First-principles data

A Si atom (bonded to 1 H at 1.59 Å and 3 Si at 2.34 Å; bonded to the added H; 9.0 Å into the Si from the interface) at interstitial H (charge +1; 7.8 Å into the Si from the interface) in a stack of SiO₂/Si(110) stack was studied in HSE06 ΔSCF (remark: atoms' shifts narrowly missed their lab check; one small model of the interface; the frozen core made Si's shifts 12% too large in test molecules), where its core-level Si 2p binding-energy shift (relative to the mean line inside the Si without the defect) equals 1.13 eV. A Si atom (bonded to 1 N at 1.75 Å and 3 C at 1.85 to 1.96 Å; 3.0 Å from the defect's centre; 2.2 Å into the 4H-SiC from the interface) at interstitial H (charge +1; 4.8 Å into the 4H-SiC from the interface) in a stack of nitrided SiO₂/4H-SiC(112̄0) was studied in PBEsol ΔSCF on HSE06 geometries (remark: atoms' shifts narrowly missed their lab check; one small model of the interface; the frozen core made Si's shifts 12% too large in test molecules), where its core-level Si 2p binding-energy shift (relative to the same atom without the defect) equals 1.01 eV, its initial-state part of the Si 2p shift (relative to the same atom without the defect) equals 1.03 eV and its final-state (screening) part of the Si 2p shift (relative to the same atom without the defect) equals -0.02 eV.